Calculated properties

crystal & system & theory & remark & kinetic isotope effect for diffusion, DH/DD, at 100 °C & kinetic isotope effect for diffusion, DH/DD, at 200 °C & kinetic isotope effect for diffusion, DH/DD, at 300 °C & kinetic isotope effect for diffusion, DH/DD, at 400 °C \\
\hline
H interstitial in amorphous In-Ga-Sn-Zn-O with atomic ratio In:Ga:Sn:Zn = 2:1:1:2 & structure 5, 145 atoms per cell & r2SCAN + transition-state theory & a learned potential made the glass; not checked against measurements & 1.5 & 1.4 & 1.4 & 1.3 \\